First-principles data

the aqueous cleavage of the Si-Si bond of Si(SiH3)F2-SiH3 (a cluster model of silicon) by HF, 3 further explicit waters, etchant at 1 mol/L, associative path | ωB97M-V/SMD//B3LYP-D4 (remark: this method missed its lab check) | activation free energy at 25 °C (largest rise from the reactants or any earlier minimum): 69.7 kJ mol⁻¹ | log10 of the Eyring rate constant per bond (s⁻¹) at 25 °C and 1 M etchant: 0.6 | Eyring log(k_2/M⁻¹ s⁻¹) per bond at 25 °C and infinite dilution: 0.6
amorphous Ga2O3, Ga atom (neighbours O at 1.89, 1.91, 2.03 and 2.06 Å; H at 1.52 Å; nearest metal Ga at 2.84 Å; 1.52 Å from the defect) at an O vacancy holding one H (charge -1; as H on metal; the missing O was bonded to 3 Ga; nearest metals Ga at 1.6 Å, Ga at 1.6 Å, Ga at 2.1 Å, Ga at 3.3 Å and Ga at 3.4 Å) | r²SCAN ΔSCF (remark: not checked against measurements; a learned potential made the glass; metals trap two of the electrons, and in HSE06 such forms are almost never as stable as charge +1; without the cell's charged background, about 0.2 eV higher per unit of positive charge) | gallium 2p core-level binding energy minus its mean value in the film without defects: -0.30 eV